tetragonal CaFeO4Sr (I4mm, #107) | r2SCAN+U | interband contribution to ε2 at 3 eV: 5.9 | interband contribution to ε2 at 5 eV: 0.82
cubic Ga6InY12 (Im-3, #204) | DFT (r2SCAN) | interband contribution to ε2 at 0.5 eV: 42 | interband contribution to ε2 at 0.75 eV: 35 | interband contribution to ε2 at 1 eV: 33 | interband contribution to ε2 at 1.25 eV: 32 | interband contribution to ε2 at 1.5 eV: 26 | interband contribution to ε2 at 2 eV: 23
cubic CuSe8Zr4 (F-43m, #216) | DFT (r2SCAN) | interband contribution to ε2 at 3 eV: 5.7 | interband contribution to ε2 at 5 eV: 8.6
monoclinic C2NS2Sc6 (C2/m, #12) | DFT (r2SCAN) | interband contribution to ε2 at 3 eV: 6.5 | interband contribution to ε2 at 5 eV: 7.2
orthorhombic Cu6Pt5Zn (Immm, #71) | DFT (r2SCAN) | interband contribution to ε2 at 0.5 eV: 86 | interband contribution to ε2 at 0.75 eV: 39 | interband contribution to ε2 at 1 eV: 34 | interband contribution to ε2 at 1.25 eV: 29 | interband contribution to ε2 at 1.5 eV: 26 | interband contribution to ε2 at 2 eV: 21
Ba3InGaSi2 (Imm2) | DFT (r2SCAN) | interband contribution to ε2 at 3 eV: 14 | interband contribution to ε2 at 5 eV: 5.9
monoclinic Ba3Si4Zn2 (C2/m, #12) | DFT (r2SCAN) | interband contribution to ε2 at 3 eV: 13 | interband contribution to ε2 at 5 eV: 8.3
orthorhombic Ag3GaLa (Cmcm, #63) | DFT (r2SCAN) | interband contribution to ε2 at 3 eV: 7.5 | interband contribution to ε2 at 5 eV: 6.8